First-principles data

monoclinic Au₂ZnSn₂ (P2₁/m) was studied in r2SCAN, where its atomic volume equals 21.0 Å³ per atom.
Within r2SCAN+rVV10, NaLi2Tl3Br6 (C2/m) is found to have an electron effective mass m_n* (density of states) of 1.1 m₀, a conduction band effective density of states N_c at room temperature of 2.7e+19 cm^-3, a CB1–CB2 separation of 0.23 eV, a m_h of 0.68 m₀, a valence band DOS mass of 0.91 m₀ and a valence-band effective DOS at room temperature of 2.2e+19 cm^-3.
Within r2SCAN+rVV10, Sr2AgN (R3m) is found to have a number of 4d electrons per silver atom in filled states of 9.9, a VBM-referenced center of mass of the occupied Ag 4d partial DOS of -4.26 eV, a number of 2p electrons per nitrogen atom in filled states of 4.8 and a VBM-referenced center of mass of the occupied N 2p partial DOS of -0.92 eV.
orthorhombic Ca₃AgAu₂ (Cmmm) was studied in r2SCAN, where its number of 4d electrons per silver atom in filled states equals 9.9, its occupied Ag 4d band center relative to the Fermi level equals -5.10 eV, its number of 5d electrons per gold atom in filled states equals 9.9 and its occupied Au 5d band center relative to the Fermi level equals -4.72 eV.